Computed values

1. CoIr2 [C2/m, #12]: r2SCAN bulk modulus B0 306 GPa
2. Y6Ge3SeS2 [C2/m]: r2SCAN bulk modulus B0 73 GPa
3. Sc3HfAl8 [R3m]: r2SCAN bulk modulus B0 103 GPa
4. MgRh4ZnAl2 [P4/mmm, #123]: r2SCAN bulk modulus B0 189 GPa
5. NiGaAlO4 [Imma, #74]: r2SCAN+U bulk modulus B0 219 GPa
6. Ba2FeRhO6 [Fm-3m]: r2SCAN+U bulk modulus B0 162 GPa
7. La2MgIn2 [P4/mbm, #127]: r2SCAN bulk modulus B0 47 GPa
8. Rb3In(IO3)6 [P-1, #2]: r2SCAN bulk modulus B0 29 GPa
9. YCuAg [C2/m, #12]: r2SCAN bulk modulus B0 87 GPa
10. La2Pd3P4 [P-4m2, #115]: r2SCAN bulk modulus B0 117 GPa
11. Rh5Sn [Cmmm, #65]: r2SCAN bulk modulus B0 240 GPa
12. Ti2Rh2Zn3 [C2/m]: r2SCAN bulk modulus B0 132 GPa
13. TiTeSe4 [P2/m]: r2SCAN+rVV10 bulk modulus B0 34 GPa
14. Ca3Ga4Ge4 [C2/m, #12]: r2SCAN bulk modulus B0 56 GPa
15. Sr3Pt [P6_322, #182]: r2SCAN bulk modulus B0 21 GPa
16. CaNiPt [Imma]: r2SCAN bulk modulus B0 127 GPa
17. murchisite (Cr5S6) [P-31c]: r2SCAN bulk modulus B0 82 GPa
18. V5B2P [I4/mcm, #140]: r2SCAN bulk modulus B0 255 GPa
19. C7H8Cl3N4ORe [P-1, #2]: r2SCAN+rVV10 bulk modulus B0 15 GPa
20. Sr4Se3 [R-3m, #166]: r2SCAN+rVV10 bulk modulus B0 35 GPa
21. SrMg2AuSn [I4mm]: r2SCAN bulk modulus B0 50 GPa
22. ZrNi2Si3 [I4/mmm]: r2SCAN bulk modulus B0 173 GPa
23. ScAlCr2S6 [R3, #146]: r2SCAN bulk modulus B0 98 GPa
24. V5GeSi2 [I4/mcm, #140]: r2SCAN bulk modulus B0 197 GPa